First-principles data

Compound; System; Functional; Remark; Common logarithm of the net per-site reaction rate in s⁻¹ at 150 °C, competition from other reactions ignored; Common logarithm of the net per-site reaction rate in s⁻¹ at 250 °C, competition from other reactions ignored; Common logarithm of the net per-site reaction rate in s⁻¹ at 350 °C, competition from other reactions ignored
amorphous SiO₂ with 4.1×10¹⁴ OH/cm²; "reaction O-H* + RuO4 → O-RuO3(OH)* at a full inhibitor layer of (dimethylamino)trimethylsilane (bound by SiMe3(NMe2) + H* → SiC3H9* + C2H7N; 2.8 per nm²), 1.45 nm² cell, gas at 10 Pa"; transition-state theory on HSE06-D3(BJ)//r2SCAN+rVV10; "not checked against measurements; one patch of a glass that a learned potential made; the product can fall back, so it assumes a further step that takes 1 s; the slab has a lower form; with estimated vibrations"; -30.5; -27.0; -24.6